PBEsol+SOC run on URuSn5 (P4/mmm) finished: net magnetic moment μ = 0.3 μ_B/atom
vdW-DF-C09 run on Mn₂Rh₃P (P-3m1, No. 164) finished: net magnetic moment μ = 1.5 μ_B/atom
r2SCAN meta-GGA run on C15 ZrFe₂, ε_biax = -1.5% in the (001) plane finished: net magnetic moment μ = 1.1 μ_B/atom [experimental value: unstrained ZrFe2 (cubic Laves, Fd-3m): saturation moment per atom 1.04 μB (polycrystal, 4.2 K, saturation magnetization)]
r2SCAN+SOC run on Co₄PdNi (P-6m2, No. 187) finished: net magnetic moment μ = 1.4 μ_B/atom
rev-vdW-DF2 run on Sc₃VIr₄ (R-3m, No. 166) finished: net magnetic moment μ = 0.2 μ_B/atom
DFT-LDA run on Ba2VInAl2S8 (P-42m) finished: net magnetic moment μ = 0.1 μ_B/atom
DFT (PBEsol) run on CrWNi₁₀ (Cm, No. 8) (remark: doubtful) finished: net magnetic moment μ = 0.2 μ_B/atom
r2SCAN meta-GGA run on Zr₃MoSe₆ (R-3, No. 148) finished: net magnetic moment μ = 0.2 μ_B/atom
DFT (PBEsol) run on Fe₂PtNi₃ (P4/mmm, No. 123), -2.4% equibiaxial strain in (001), other strain components zero finished: net magnetic moment μ = 1.2 μ_B/atom
r2SCAN meta-GGA run on Co₅Al (P-62m, No. 189), ε_biax = -1% in the (0001) plane finished: net magnetic moment μ = 1.4 μ_B/atom
r2SCAN meta-GGA run on RbCoBiCl₆ (P312, No. 149), (0001)-layered antiferromagnetic order finished: net magnetic moment μ = 0.0 μ_B/atom
DFT (PBEsol) run on Fe6PtPdNi2 (P4mm), -4.5% biaxial strain in the (001) plane finished: net magnetic moment μ = 1.8 μ_B/atom